Calculated properties

| Formula | Space group | System | Functional | Result |
|---|---|---|---|---|
| orthorhombic KIn$_{3}$C$_{2}$ | No. 71 | - | a learned potential, on a structure that the potential relaxed and DFT didn't | MLIP-relaxed volume (no DFT relaxation) 22.76 Å3/atom; energy of formation ΔE$_{f}$ from a machine-learned interatomic potential at the geometry optimized with that potential rather than DFT -0.081 eV atom⁻¹; machine-learned force field energy above the hull of competing phases (MLFF-optimised geometry, not optimised by DFT) 32 meV atom⁻¹ |
| W2MoTe4 | P-1 | - | r2SCAN+rVV10 | bulk modulus B$_{0}$ 43 GPa |
| orthorhombic TlO(OH) | No. 36 | (010) surface | r2SCAN+rVV10 | surface energy 0.44 J m⁻² |
| rhombohedral InAlO$_{3}$ | No. 148 | - | evGW0 | computed VBM–CBM gap 5.32 eV |
| Sr2Sb2O7 | Fd-3m | ion: Cu, by: interstitial, directions: 1 | HSE06 (on a learned potential's structures, which DFT didn't relax again where its forces were small, with any size correction from that potential's own relaxations, and in HSEsol's lattice) | copper interstitial migration energy along the most favorable pathway (HSE06) 2.37 eV |
| hexagonal SrLa$_{2}$Al$_{2}$TiO$_{9}$ | No. 194 | - | r²SCAN | E$_{f}$ -3.51 eV atom⁻¹ |
| orthorhombic Pd$_{2}$IrSbTe$_{2}$ | No. 62 | - | GGA-PBEsol | bulk modulus B$_{0}$ 127 GPa |
| TaTeS | P-3m1 | - | optB86b-vdW | E$_{f}$ -0.69 eV atom⁻¹ |
| tetragonal CaAu$_{5}$Al | No. 119 | - | r²SCAN | atomic volume 18.9 Å3/atom |
| tetragonal Y$_{10}$Pt$_{5}$Bi | No. 125 | - | BEEF-vdW | atomic volume 25.7 Å3/atom |
| YZnWO5 | Pbam | - | r²SCAN | volumetric mass density 7.20 g/cm^3; energy above the convex hull of competing phases 64 meV atom⁻¹; E$_{coh}$ per atom 6.08 eV atom⁻¹ |
| Sr3Cd2P2Se2 | R-3m | neutral Se vacancy, Se-rich | r²SCAN | E$_{f}$ 5.13 eV |
| cubic Rh$_{5}$Cu$_{3}$Be$_{8}$ | No. 221 | (110) surface | RPBE | ΔE_H (RPBE) -0.50 eV |
| trigonal Cu$_{3}$Sc$_{5}$In$_{2}$S$_{10}$ | No. 156 | - | r2SCAN+rVV10 | volumetric mass density 4.08 g/cm^3; E$_{coh}$ per atom 4.99 eV atom⁻¹ |
| tetragonal Na$_{4}$Li$_{2}$PtAs$_{4}$ | No. 128 | - | r2SCAN+rVV10 | computed VBM–CBM gap 0.00 eV |
| beta-Ca$_{2}$SiO$_{4}$ | - | (100) surface | r²SCAN | surface energy 0.89 J m⁻² |